When Sr2Ca2Mg2Sb3As (Cm) is calculated with HSE06 hybrid DFT, the atomic volume is 30.7 Å³/atom.
When Ca2HfP3SbZr (Pm, No. 6) (+1% (001) biaxial strain) is calculated with HSE03+SOC, the computed bandgap energy is 0.00 eV.
We ran HSE06 hybrid DFT on Be7CdS5Se3 (P3m1, No. 156) and found that its ΔH_f is -0.98 eV/atom.
When Hf2O7Ra2Sr (I4/mmm, No. 139) is calculated with HISS+SOC, the computed minimum direct energy gap is 5.725 eV and the harmonic mean of the directional hole effective masses is 1.134 mₑ.